{"compound": "LaPdIn2", "system": "film, in (001) orientation,, approximately 11 Å thick, with Sn on the outermost In sites", "method": "rev-vdW-DF2", "density of electronic states g(E) within roughly 0.2 eV on either side of the Fermi level [states/eV per atom]": 0.643}
{"compound": "RuCo3", "space_group": "P-6m2", "method": "DFT (LDA)", "density of electronic states g(E) within roughly 0.2 eV on either side of the Fermi level [states/eV per atom]": 1.114, "mean Fermi speed [10⁵ m/s]": 3.259, "spin polarisation in the vicinity of the Fermi level [%]": -14.00, "largest on-site spin moment [μ_B]": 1.521}
{"compound": "Sr5Mg", "space_group": "#189", "system": "(10-10) surface plane, 18.2-Å-thick slab", "method": "TM", "remark": "doubtful", "density of electronic states g(E) within roughly 0.2 eV on either side of the Fermi level [states/eV per atom]": 1.096}
{"compound": "PtCu2Al", "space_group": "#216", "method": "DFT-PBEsol", "density of electronic states g(E) within roughly 0.2 eV on either side of the Fermi level [states/eV per atom]": 0.319, "mean Fermi speed [10⁵ m/s]": 10.09, "elastic stiffness constant C11 [GPa]": 175.4, "elastic stiffness constant C12 [GPa]": 187.4, "elastic stiffness constant C44 [GPa]": 97.48}
{"compound": "AuAg6Zn2", "system": "(110) film, about 11 Å thick (on the ordered crystal's own axes), with Pd for the outermost Ag", "method": "hybrid DFT (HSE06)", "density of electronic states g(E) within roughly 0.2 eV on either side of the Fermi level [states/eV per atom]": 0.230}
{"compound": "PtNb2Te6", "space_group": "#12", "system": "2D sheet, 2 layers thick", "method": "rVV10", "density of electronic states g(E) within roughly 0.2 eV on either side of the Fermi level [states/eV per atom]": 0.277}
{"compound": "CaFe2Si2", "space_group": "I4/mmm", "system": "(101) surface, 10.8 Å film", "method": "DFT-PBEsol", "density of electronic states g(E) within roughly 0.2 eV on either side of the Fermi level [states/eV per atom]": 0.735, "spin polarisation in the vicinity of the Fermi level [%]": -26.56, "largest on-site spin moment [μ_B]": 1.366}
{"compound": "MgWRh2", "space_group": "P4/mmm", "system": "(110) surface, 6.1 Å film", "method": "r²SCAN+SOC", "density of electronic states g(E) within roughly 0.2 eV on either side of the Fermi level [states/eV per atom]": 0.629}
{"compound": "Cu3Ge", "space_group": "#139", "method": "hybrid DFT (HSE06)", "density of electronic states g(E) within roughly 0.2 eV on either side of the Fermi level [states/eV per atom]": 0.196, "mean Fermi speed [10⁵ m/s]": 10.79}
{"compound": "CeRuAsO", "space_group": "P4/nmm", "system": "(101) surface, 10.8 Å film", "method": "PBEsol+SOC", "density of electronic states g(E) within roughly 0.2 eV on either side of the Fermi level [states/eV per atom]": 1.624, "largest on-site spin moment [μ_B]": 0.522, "maximum on-site orbital magnetic moment (absolute value) [μ_B]": 0.727}
{"compound": "Nb2O3", "space_group": "C2/c", "system": "(110) surface, 8.8 Å film", "method": "hybrid DFT (HSE06)", "density of electronic states g(E) within roughly 0.2 eV on either side of the Fermi level [states/eV per atom]": 0.221}
{"compound": "Sc6In2O", "space_group": "Fm-3m", "system": "(111) surface, 5.1 Å film", "method": "DFT-PBEsol", "density of electronic states g(E) within roughly 0.2 eV on either side of the Fermi level [states/eV per atom]": 1.367}